Computed values

formula  method  remark  result
Mn gate on amorphous SiO2  r²SCAN  a learned potential made the glass  effective work function of the metal on the dielectric 4.24 eV; vacuum work function of the separated metal slab 4.37 eV; rigid work of separation 1.30 J m-2
ThSe(100) (Fm-3m)/PbSe(100) (Fm-3m)  r2SCAN+rVV10  this method failed a lab check: work of separation  work of separation 1.25 J m-2
amorphous Sc0.6Al0.4O1.5 on 4H-SiC  r2SCAN with hybrid band edges  a learned potential made the glass  VBO (barrier for holes) 2.12 eV
2D heterostructure Sb2Te3/GaTe  HSE06 with r2SCAN's spin-orbit shift  -  theoretical energy gap of GaTe 2.11 eV; theoretical energy gap of Sb2Te3 0.718 eV